Calculated properties

Within PBEsol, the band of the antisymmetric C-H stretch of CH3 bonded to Si (10 modes per cell) at the reacting site after the step O-H* + SiMe3(NMe2) → O-SiMe3* + HNMe2 on α-cristobalite SiO₂(101) surface with 2.4 trimethylsiloxy and 2.4 OH groups per nm² (1.6 nm² cell) (remark: not checked against measurements; one of several forms of this termination; the product may have lower forms; rough, from few k-points) is found to have an IR intensity per cell summed over both in-plane directions of 28 km/mol. the aqueous-phase hydrolysis of the Sn-O linkage by H₃O⁺ in the Sn(OH)₃-OSn(OH)₃ cluster representing SnO₂ (2 further explicit waters, etchant at 1 mol/L, hydrolysis) was studied in ωB97M-V/SMD//B3LYP-D4 (remark: this method missed its lab check; rough, as its top isn't a saddle; the metal has fewer neighbors than in many solids, so may react far more easily than its film; the metal may hold too few waters; ωB97M-V's barriers on metals are below measured ones; forms with a further bridge, which can be much lower, were left out), where its ΔG‡ at 25 °C (maximum rise in G from the reactants or any prior minimum) equals 48.8 kJ/mol and its log10 of the Eyring rate constant per bond (s⁻¹) at 25 °C and 1 M etchant equals 4.2. Within r2SCAN+rVV10, a B atom (bonded to 4 H and B; 1.8 Å above the adsorbate-free surface's top heavy atom) of intact adsorbed B2H6 on fluorinated (001) surface of monoclinic HfO₂ with a bridging F coverage of 7.6 nm⁻² (coverage 0.95 per nm²) (remark: one of several forms of this termination; the surface is metastable, as it has a lower form; at best metastable, as a reacted form is lower) is found to have a minimum B–H bond length of 1.18 angstrom, a longest B–H bond length of 1.31 angstrom and a B–B bond length of 1.73 angstrom. Within HSE06 ΔSCF on r2SCAN+rVV10 geometries, a surface Si atom (bonded to 2 O and N, and to O of the adsorbate; 1.8 Å below the adsorbate-free surface's top heavy atom) beside the adsorbed product of the step NH2* + H2O2 → OOH* + NH3 on amorphous Si2N2O with 1.7 NH2, 3.4 OH and 3.4 NH per nm² (coverage 0.85 per nm²) (remark: its lab check passed, but had no case like this; one small patch, and a learned potential made the glass; the surface is metastable, as it has a lower form; the product may have lower forms) is found to have an E_B(Si 2p3/2) (adsorbate-free surface E_vac = 0, calibrated to one experimental line) of 107.30 eV and a Si 2p3/2 chemical shift referenced to the substrate's own Si 2p3/2 line of 0.60 eV. A copper-for-tin substitution (Cu_Sn) in rutile SnO₂ in P4₂/mnm (net spin 3 μB at charge 0 and 2 μB at charge -1) was studied in DD-r2SCAN (remark: the spin is unsure; such values missed their lab check), where its lattice relaxation energy in charge state 0, starting from the relaxed structure of charge state -1 equals 1.10 eV, its electron–phonon coupling strength (Huang–Rhys factor) in charge state 0, from the geometry of charge state -1 equals 31, its effective mode energy in charge state 0, one-dimensional 0/-1 configuration coordinate equals 30 meV, its lattice relaxation energy in charge state -1, starting from the relaxed structure of charge state 0 equals 1.21 eV, its electron–phonon coupling strength (Huang–Rhys factor) in charge state -1, from the geometry of charge state 0 equals 31 and its effective mode energy in charge state -1, one-dimensional 0/-1 configuration coordinate equals 34 meV. Within r2SCAN, single hydrogen atom at an oxygen vacancy site in amorphous In-Sn-Zn oxide, cation ratio In:Sn:Zn = 1:1:1 (charge +1, with H bonded to Sn at 1.73 Å, and 2.60 Å from the nearest O) (remark: a learned potential made the glass; this method's wavenumbers just missed their lab check) is found to have a highest hydrogen mode frequency, harmonic of 1773 cm^-1 and a Bader net charge on hydrogen of -0.37 e. Within r2SCAN+rVV10, a shorted metal-ferroelectric-metal structure of Pca2_1 HfO₂(001) with W(110) as top and bottom electrodes (8 cation planes thick, bcc W strained to fit the film, abrupt single-domain model, polarization counted from cubic fluorite, with 1/2 H added for each outermost cation at its top interface, polarized away from the top interface, at the interface that the polarization points away from) (remark: not checked against measurements) is found to have a z(outermost O) − z(outermost cations) in the film (z pointing outward) of 1.39 angstrom. adsorbed Rh(C₂H₄)₂(acac) on rhodium (111) carrying 7.6 O adatoms/nm² (1.57 nm² cell, acac: acetylacetonate) was studied in RPBE//rev-vdW-DF2 (remark: the same calculation in rev-vdW-DF2 missed its lab check on clean surfaces; it may split as it lands; the layer has a lower arrangement that the search missed; it binds differently on the clean surface), where its adsorption energy difference from the bare surface (positive if weaker) equals 0.00 eV. A Mo atom (in Cl2MoO2; bonded to 2 O and 2 Cl, and to 2 O of the surface) of reacted MoO2Cl2 (split into Cl2MoO (on O) and O (on Si)) on (111)-oriented silicon with its outermost atoms capped 1:1 by OH (coverage 0.87 per nm²) was studied in HSE06 ΔSCF on r2SCAN+rVV10 geometries (remark: not checked against measurements; an idealized termination; other products may be lower; less sure, as electrons probably drifted into a level that the hole pulls down; less sure for a transition metal in a compound), where its Mo 3d5/2 XPS chemical shift vs. Mo bonded to 2 O and 2 Cl in MoO₂Cl₂ vapor equals -5.30 eV. Within r2SCAN on r2SCAN+rVV10 geometries, the reaction Al-N + CH3OH → Al-OCH3 + H-N of one molecule with one Al-N bond in AlN in non-crystalline form (at one 1.9 Å bond picked for a low transition state, with the attacked Al bonded to 4 N, and the leaving N to 5 Al at angles of 85°, 96°, 104° and 133° to the bond) (remark: barely checked against measurements; a learned potential made the glass; other bonds change too; probably about 0.2 eV too low, to judge by coupled cluster on molecules; the search is unsure in glasses with a metal; the attacked bond doesn't fully break) is found to have a ΔE‡ (relative to the separated gas molecule and glass) of 3.22 eV. Within LAK on r2SCAN geometries, an O atom (bonded to 1 In and 3 Zn at 1.90 to 2.32 Å) in non-crystalline In-Zn oxide of metal composition In:Zn = 1:2 (defect-free, quenched sample 7) (remark: such values missed their lab check; a learned potential made the glass) is found to have a ¹⁷O quadrupolar coupling constant C_Q of 3.01 MHz. the aqueous cleavage of the In-N bond of In(OH)2(H2O)-NHIn(OH)2(H2O) (a cluster model of InN) by H3PO4 (3 further explicit waters, etchant at 1 mol/L, a path on which the metal first binds the new group) was studied in ωB97M-V/SMD//B3LYP-D4 (remark: this method missed its lab check; the metal has fewer neighbors than in many solids, so may react far more easily than its film; the metal may hold too few waters; ωB97M-V's barriers on metals are below measured ones; forms with a further bridge, which can be much lower, were left out), where its contribution of the gas-phase electronic energy to Δ‡G at T = 25 °C equals 57.9 kJ/mol, its solvation contribution to the Gibbs free energy of activation (implicit solvent, 25 °C) equals 18.4 kJ/mol, its ΔZPVE term in ΔG‡ (25 °C) equals -1.9 kJ/mol, its thermal contribution to the activation enthalpy (excluding zero-point energy) at 25 °C equals -2.0 kJ/mol and its entropy correction (-TΔS) to the Gibbs activation energy at 25 °C equals 4.2 kJ/mol. A freestanding 1.28-nm-thick (100)-oriented thin film of NiSi in Pnma (20 atomic layers, both faces Si-terminated and cut 0.87 Å above the next Ni layer, with 5.4 O atoms/nm² adsorbed in an ordered layer on the top face) was studied in RPBE on rescaled r2SCAN geometries (remark: this method missed its lab check on elements' work functions), where its (Φ_top + Φ_bottom)/2 equals 5.28 eV. the surface step Al(CH₃)₃* → Al(CH₃)₂* + CH₃* on Al-terminated θ-CuAl₂(001) with a preadsorbed dmap coverage of 2.2 nm⁻² (1.83 nm² cell, dmap: 1-dimethylamino-2-propoxide) was studied in harmonic transition-state theory on RPBE//rev-vdW-DF2 (remark: the surface itself rearranges; the layer rearranges into a higher form than its reference, and a lower one may exist; getting through the layer probably has a higher barrier), where its log10 of the reverse rate coefficient in s⁻¹ per surface site at 300 °C, for unit coverages of the reacting species equals 12.1. Within r2SCAN on r2SCAN+rVV10 geometries, a surface Ti atom (bonded to 5 N, and to N of the adsorbate; 0.1 Å below the adsorbate-free surface's top heavy atom) beside intact adsorbed SiH3(NMe2) on bare TiN(100) surface (coverage 0.86 per nm²) is found to have a ground-state Bader charge of Ti of 1.82 e and a final-state partial charge on Ti from Bader analysis, including the charge of the core hole of 1.45 e. Within PBEsol ΔSCF on HSE06 geometries, a Si atom (bonded to 3 O at 1.61 to 1.63 Å and 1 Si at 2.35 Å; 1.3 Å from the defect's centre; 4.8 Å into the amorphous SiO2 from the interface) at an O vacancy (charge 0; 4.4 Å into the amorphous SiO2 from the interface) in a stack of heterostructure of SiO₂ on 4H-SiC with (112̄0) substrate orientation (remark: atoms' shifts narrowly missed their lab check; one small model of the interface; the frozen core made Si's shifts 12% too large in test molecules; includes this model's interface dipole) is found to have an E_B(Si 2p) − ⟨E_B⟩(Si 2p inside defect-free 4H-SiC) of 1.85 eV, a ΔE_init(Si 2p) relative to the mean binding energy inside defect-free 4H-SiC of 0.61 eV and a final-state shift ΔE_final(Si 2p) vs. the mean line inside defect-free 4H-SiC of 1.24 eV. ligand loss from adsorbed Ti(N(CH₃)₂)3 to adsorbed Ti(N(CH₃)₂)2 plus adsorbed N(CH₃)₂ on the Si/Ti-terminated (0001) surface of Ti₅Si₃ was studied in harmonic transition-state theory on RPBE//rev-vdW-DF2 (remark: the program warned about an electronic state), where its lg(k_fwd/s⁻¹) at 200 °C equals 11.0, its lg(k_fwd/s⁻¹) at 300 °C equals 11.5, its lg(k_fwd/s⁻¹) at 400 °C equals 11.8 and its log10 of the reverse rate coefficient in s⁻¹ per surface site at 300 °C, for unit coverages of the reacting species equals 10.0. Within B3LYP-D4/C-PCM, the first intermediate in the aqueous cleavage of the Si-Si bond of SiH3-SiH3 (a cluster model of silicon) by OH⁻ (4 further explicit waters, etchant at 1 mol/L, associative path; at this point: adduct) is found to have a distance between the central Si and the leaving Si of 2.353 angstrom, a silicon–oxygen distance in the new bond of 1.920 angstrom and an angle of the new bond relative to the bond to the leaving group of 95 degrees. Within ωB97M-V//r2SCAN+rVV10, WCl5 adsorbed on a free monolayer of MoS2, with one top S in 16 missing (coverage 0.72 per nm², intact) (remark: not checked against measurements; at best metastable, as a reacted form is lower in r2SCAN+rVV10) is found to have an adsorption energy (negative if bound) of -0.69 eV. HNMe2 adsorbed on Ge(100)-(2×1), with one SH and one H on each dimer, and every SH on the same side of the row (coverage 0.78 per nm², reacted: C2H8N (with H from the surface, unbound)) was studied in rev-vdW-DF2//r2SCAN+rVV10 (remark: not checked against measurements; other products may be lower), where its energy change on reactive adsorption of the gas-phase molecule (negative if exothermic) equals -0.77 eV. Within RPBE at r2SCAN's lattice, the yttrium–nitrogen complex (Y_Zr–N_O) in monoclinic ZrO₂ in P2₁/c (charge +4, at a 3-fold site of O, C1 symmetry, local vibrational mode: the 2nd highest of 3, mainly a stretch of O-N) (remark: its lab check passed, but had no case like this; the structure may be metastable in r2SCAN) is found to have a harmonic wavenumber ν̃ of 1174 cm^-1. Within HSE06-D3(BJ)//r2SCAN+rVV10, the reaction O-H* + Si2Cl6 → O-Si(SiCl3)Cl2* + HCl (first ligand exchange; SiCl3 = trichlorosilyl) on hydroxylated MgO(111), with 13.1 bridging OH per nm² (0.91 nm² cell) (remark: not checked against measurements; includes a rearrangement of the surface; that state lies past the path's highest saddle) is found to have an energy change on reactant adsorption (adsorbed minus separated) of -1.58 eV. Within RPBE at r2SCAN's lattice, the aluminum–aluminum complex (Al_Y–Al_Y) in cubic Y₂O₃ in Ia3̄ (charge 0, C1 symmetry, local vibrational mode: the 3rd highest of 3, mostly of atoms other than the defect's Al and Al) (remark: its lab check passed, but had no case like this; the structure may be metastable in r2SCAN; may lie within the host's longitudinal optical band) is found to have a harmonic wavenumber ν̃ of 619 cm^-1. The reaction HF(g) → F(surface) + 1/2 H2(g) on initially bare Au(100), after adsorbing 0.7 F per nm² (1.34 nm² cell) was studied in r2SCAN+rVV10 (remark: this method missed its lab check), where its coverage-averaged reaction energy, 0 → this coverage equals 0.55 eV. gaseous ZnCl(OSiH3) (name: chloro(siloxo)zinc) was studied in binary-encounter-Bethe (BEB) theory on G0W0 levels//ωB97X-D3(BJ) (remark: not checked against measurements), where its Maxwellian electron-impact ionization rate coefficient at T_e = 2 eV equals 1.8e-16 m³/s, its Maxwellian electron-impact ionization rate coefficient at T_e = 3 eV equals 1.8e-15 m³/s, its Maxwellian electron-impact ionization rate coefficient at T_e = 5 eV equals 1.4e-14 m³/s and its Maxwellian electron-impact ionization rate coefficient at T_e = 10 eV equals 7.5e-14 m³/s. gaseous SeCl(NHtBu) (name: (tert-butylamido)chloroselenium) was studied in CCSD(T)//ωB97X-D3(BJ) (remark: not checked against measurements), where its vertical ionization energy equals 8.69 eV, its adiabatic electron affinity (anion is a weakly bound complex of fragments) equals 1.86 eV and its anion VDE (anion is a weakly bound complex of fragments) equals 3.91 eV. Within harmonic transition-state theory on r2SCAN+rVV10//rev-vdW-DF2, the surface reaction CH₂CCH₂O_ads → CH₂CCH₂_ads + O_ads on single-crystal Co(0001) (remark: the same calculation in rev-vdW-DF2 missed its lab check on barriers; the program warned about an electronic state) is found to have a log10 of the reverse rate coefficient in s⁻¹ per surface site at 300 °C, for unit coverages of the reacting species of 5.4. a single adsorbed silver atom on (0001)-oriented ruthenium strained 1.5% in biaxial tension was studied in transition-state theory on r2SCAN+rVV10 (remark: not checked against measurements; the program warned about an electronic state; only a scale, as the barrier is under 3 kT), where its surface-diffusion hop rate per path, lowest-barrier direction, 25 °C equals 6.3e+10 s⁻¹, its surface-diffusion hop rate per path, lowest-barrier direction, 100 °C equals 1.1e+11 s⁻¹, its surface-diffusion hop rate per path, lowest-barrier direction, 250 °C equals 2.2e+11 s⁻¹ and its surface-diffusion hop rate per path, lowest-barrier direction, 400 °C equals 3.2e+11 s⁻¹. Within HSE06 on r2SCAN geometries, an In atom (neighbours O at 2.13, 2.16, 2.19 and 2.20 Å; H at 1.83 Å; nearest metal Ga at 3.04 Å; 1.82 Å from the defect) at an O vacancy holding one H (charge -1; as H on metal; the missing O was bonded to 4 In; nearest metals In at 2.0 Å, In at 2.2 Å, In at 2.4 Å, In at 2.6 Å and Ga at 3.4 Å) in amorphous In-Ga oxide (In:Ga = 2:1) (remark: such values missed their lab check, which had only other elements; a learned potential made the glass; it may ionize in a larger cell; metals trap two of the electrons, and in HSE06 such forms are almost never as stable as charge +1; includes a lasting rearrangement of the glass) is found to have a C_Q (e²qQ/h) of ¹¹⁵In of -189 MHz and a quadrupolar asymmetry of 0.88. Within rev-vdW-DF2, an ordered monolayer of the phosphonic acid C11H26NO3P (R-PO(OH)2 → RPO3H* + ½ H2, R = 11-aminoundecyl) on bare W(110) (4.72 molecules per nm², 1 per cell) (remark: this kind of calculation missed its lab check; such tilts were far too large) is found to have a chain tilt θ_t away from the perpendicular to the surface of 33 degrees. P-4m2 InAlP₂ doped with 3.4×10^20 cm^-3 O on P sites (1.56% substitution) (ordered alloy, periodic array of neutral dopants, at the undoped r2SCAN lattice, no spin-orbit coupling) was studied in r2SCAN (remark: not checked against measurements; other states lie between the host-like edges), where its calculated shift in bandgap energy from the undoped to the doped crystal (host-like band edges) equals 0.060 eV. Within LAK on r2SCAN geometries, MgZnO₂(Pmc21):Al_Zn 6.25%, 1.3×10²¹ cm⁻³ (ordered alloy, periodic array of neutral dopants, at the undoped r2SCAN lattice, no spin-orbit coupling) (remark: not checked against measurements) is found to have a doped-to-undoped band velocity ratio at the Fermi surface, corrected for supercell band folding of 1, a spectral weight of the band crossing E_F after unfolding of 99 %, a relative Al weight in the band's Fermi-surface states of 0.8 % and a projection of the pristine host band onto the atom the dopant replaces, at the Fermi surface of 2.0 %.